r2SCAN+rVV10 predicts that wurtzite ZnS with Mg on 4.17% of the cation sites (stress-free, one quasi-random Zn46Mg2S48 cell, single domain) has a frozen-ion piezoelectric constant e33 of -0.71 C/m², an e33 − e33^(0), with e33^(0) the clamped-ion term of 0.94 C/m² and a clamped-ion C33 of 184 GPa. rev-vdW-DF2 gives the surface step NH3* + O* → NH2* + OH* on the Sc/Si-terminated (010) surface of ScSi, indexed with axes c < a < b a transition-state N–H bond length for the bond being broken of 1.40 Å, a transition-state H–O distance for the bond being formed of 1.21 Å, a transition-state imaginary-mode wavenumber with immobile slab atoms, sign dropped of 1137 1/cm, a q_Bader(ads) at the TS of -1.37 e and a change in forward activation energy on including zero-point energy of -0.15 eV. r2SCAN+rVV10 predicts that a free-standing (111) film of 3 cation layers cut from polar orthorhombic (Pca21) Hf0.5Zr0.5O2 (polar axis c, Hf and Zr in alternate planes, with 4 × (O replaced by 2 F) on each face per 45 Å² cell) (remark: the same calculation in HSE06 missed its lab check; it may have no barrier to the lower form; only metastable; the k-mesh can miss a band edge) has an ionization energy from the bulk VBM at the negative polar surface of 9.95 eV. ωB97X-D3(BJ) predicts that the reactant complex of the gas-phase oxidative addition Cu(acac) + SiH2Cl2 → Cu(SiH2Cl)(acac)Cl (singlet; acac: acetylacetonate) has an entropy with respect to the infinitely separated reactants (298 K, 1 bar) of -169.9 J/(mol K), a r_O–Si (extra reactant–reactant bond) of 1.95 Å, a Mayer bond order (MBO) of the additional O–Si bond linking the reactants of 0.48 and a Hirshfeld group charge Q of the atoms originating from the first reactant of 0.18 e. r2SCAN ΔSCF predicts that a C atom (bonded to 6 Ti at 2.07 to 2.12 Å; 2.9 Å from the defect's centre; 2.0 Å into the electrode from the electrode's outer plane) at interstitial H (4.0 Å into the electrode from the electrode's outer plane) in a stack of metal-insulator-metal stack (amorphous HfO2, Ti3AlC(001) electrodes) (remark: atoms' shifts narrowly missed their lab check; one small model of the interface; the stack's own moments are left out) has a C 1s binding energy shift with respect to the same atom without the defect of 0.03 eV. r2SCAN+rVV10 predicts that the reaction N(surface) + 3 HCl(g) → 3 Cl(surface) + NH3(g) on VN(100), bare before modification, with each of 6.0 N per nm² replaced by 3 Cl (0.67 nm² cell) (remark: not checked against measurements; a rebuilt layer, which a real surface needn't reach; its electronic state is in doubt) has a mean ΔE_rxn from zero up to this coverage of -2.36 eV and an average reaction energy from 3.0 per nm² to this coverage of -1.66 eV. r2SCAN predicts that a Ga atom (bonded to 5 O; 3.76 Å from the defect) at interstitial H (charge -1; as a hydroxyl; nearest metals Ga at 2.4 Å, Ga at 2.5 Å, Ga at 2.5 Å, In at 2.9 Å and Ga at 3.2 Å) in amorphous indium gallium oxide with an atomic In:Ga ratio of 1:2 (remark: such values missed their lab check; a learned potential made the glass; metals trap two of the electrons, and in HSE06 such forms are almost never as stable as charge +1) has a nuclear quadrupole coupling constant C_Q of ⁷¹Ga of -11.7 MHz and an electric-field-gradient (EFG) asymmetry η of 0.84. optB88-vdW//rev-vdW-DF2 gives the elementary step SiH(CH3)3* → SiH(CH3)2* + CH3* on Ru(0001) at an O precoverage of 9.8 nm⁻² (1.02 nm² cell) (remark: the same calculation in rev-vdW-DF2 missed its lab check on clean surfaces' barriers; the barrier may be too high, as the path starts above the reactants' lowest state; the layer rearranges into a higher form than its reference, and a lower one may exist; any barrier to entering the layer is left out; DFT didn't follow the whole path) an apparent activation barrier, referenced to the gas-phase reactant of 0.25 eV. HSE06 on r2SCAN geometries predicts that an O atom (bonded to 3 Ga; 2.78 Å from the defect) at interstitial H (charge -1; as a hydroxyl; nearest metals Ga at 2.4 Å, Ga at 2.5 Å, Ga at 2.5 Å, Ga at 2.7 Å and Ga at 2.9 Å) in amorphous gallium zinc oxide with an atomic Ga:Zn ratio of 5:1 (remark: such values missed their lab check; a learned potential made the glass; metals trap two of the electrons; includes a lasting rearrangement of the glass) has a ¹⁷O NMR quadrupolar coupling parameter C_Q of 5.90 MHz. r2SCAN predicts that tetragonal magnesium fluoride (P42/mnm) (rutile-type structure, in tension along [110], other stresses relaxed) has an ε_trans (⊥ load, ⊥ [001]) at ε_axial = +1% of 0.0 %, an ε_trans (⊥ load, ⊥ [001]) at ε_axial = +2.5% of 0.0 %, an ε_trans (⊥ load, ⊥ [001]) at ε_axial = +5% of 0.0 % and an ε_trans (⊥ load, ⊥ [001]) at ε_axial = +7.5% of 0.0 %. BEEF-vdW on rev-vdW-DF2 geometries predicts that an ordered monolayer of the carboxylic acid C19H38O2 (R-COOH → RCOO* + ½ H2, R = octadecyl) on bare Nb(110) (remark: not checked against measurements; a small difference, which magnifies errors; at one density or more, a carboxylate has bent over, and binds through its carbon too) has a ΔE_rxn per additional molecule for a coverage change from 3.72 to 4.34 nm⁻² (exothermic if negative) of -3.8 eV and a ΔE_rxn per additional molecule for a coverage change from 4.34 to 5.21 nm⁻² (exothermic if negative) of -0.2 eV. harmonic transition-state theory on rev-vdW-DF2 gives the reaction Ni(EtCp)2* → Ni(EtCp)* + (EtCp)* on Ni/Si-terminated NiSi(111) precovered with 2.6 Si per nm² (1.54 nm² cell) (remark: this method missed its lab check on clean surfaces' barriers; DFT didn't follow the whole path; may be too fast, as any rise to the separated fragments isn't counted) a log10(k1/s⁻¹), forward step, T = 200 °C of -1.3, a log10(k1/s⁻¹), forward step, T = 300 °C of 1.1, a log10(k1/s⁻¹), forward step, T = 400 °C of 2.9 and a log10 of the reactive sticking probability at 300 °C of -3.6.